{"formula": "intermetallic W2Ru", "sg": "P4/mmm", "case": "keeping the Ta2Ru lattice", "xc": "r2SCAN", "electronic DOS in a window of about ±0.2 eV centered on the Fermi energy [states/eV per atom]": 1.352, "intraband plasma frequency ωp (isotropic average) [eV]": 4.174, "unscreened plasma energy in the basal plane [eV]": 4.456, "c-axis unscreened plasma energy [eV]": 3.543, "directionally averaged resistivity–mean free path product [10⁻¹⁶ Ω m²]": 9.409, "ρλ figure of merit for basal-plane transport [10⁻¹⁶ Ω m²]": 8.088}
{"formula": "intermetallic Cu5In", "sg": "P-6m2", "xc": "PBEsol", "electronic DOS in a window of about ±0.2 eV centered on the Fermi energy [states/eV per atom]": 0.274, "intraband plasma frequency ωp (isotropic average) [eV]": 7.172, "unscreened plasma energy in the basal plane [eV]": 7.025, "c-axis unscreened plasma energy [eV]": 7.457, "directionally averaged resistivity–mean free path product [10⁻¹⁶ Ω m²]": 9.583, "ρλ figure of merit for basal-plane transport [10⁻¹⁶ Ω m²]": 9.479}
{"formula": "NiPtAl2", "sg": "P4/mmm", "xc": "PBEsol", "electronic DOS in a window of about ±0.2 eV centered on the Fermi energy [states/eV per atom]": 0.410, "mean Fermi velocity ⟨vF⟩ [10⁵ m/s]": 6.767}
{"formula": "CaLu2SbN", "sg": "P4/mmm", "xc": "HSE06", "electronic DOS in a window of about ±0.2 eV centered on the Fermi energy [states/eV per atom]": 0.633}
{"formula": "PtGe2", "sg": "Pnnm", "case": "+3.6% uniaxial strain along [001]", "xc": "HSE12", "electronic DOS in a window of about ±0.2 eV centered on the Fermi energy [states/eV per atom]": 0.281, "strain energy [meV per atom]": 7.868, "uniaxial normal stress (compression negative) [GPa]": 3.216}
{"formula": "Y2ZnGa3Al4", "sg": "P-4m2", "xc": "HSE06", "electronic DOS in a window of about ±0.2 eV centered on the Fermi energy [states/eV per atom]": 0.367}
{"formula": "Ba2NbS2Se2", "sg": "I4/mmm", "xc": "LDA", "electronic DOS in a window of about ±0.2 eV centered on the Fermi energy [states/eV per atom]": 0.499}
{"formula": "GeSbTe3", "sg": "R3m", "case": "-2.4% uniaxial strain along [1-100], other dimensions held", "xc": "LDA", "electronic DOS in a window of about ±0.2 eV centered on the Fermi energy [states/eV per atom]": 0.497, "strain energy [meV per atom]": 3.810, "uniaxial normal stress (compression negative) [GPa]": -1.840}
{"formula": "WFe3Si2 (tungsten iron silicide)", "sg": "P4/mmm", "case": "-0.75% strain applied along the [100] axis", "xc": "HSE06", "electronic DOS in a window of about ±0.2 eV centered on the Fermi energy [states/eV per atom]": 0.256, "strain energy [meV per atom]": 0.914, "uniaxial normal stress (compression negative) [GPa]": -3.744}
{"formula": "Sc2TiGeC", "sg": "P4/mmm", "xc": "r2SCAN", "electronic DOS in a window of about ±0.2 eV centered on the Fermi energy [states/eV per atom]": 0.657}
{"formula": "HfNb2WP4 (hafnium niobium tungsten phosphide)", "sg": "Pmm2", "xc": "OFR2", "electronic DOS in a window of about ±0.2 eV centered on the Fermi energy [states/eV per atom]": 0.341}
{"formula": "ZrTiV2Si2 (zirconium titanium vanadium silicide)", "sg": "P4mm", "case": "keeping the ZrTiTa2Si2 lattice", "xc": "PBEsol", "electronic DOS in a window of about ±0.2 eV centered on the Fermi energy [states/eV per atom]": 0.608}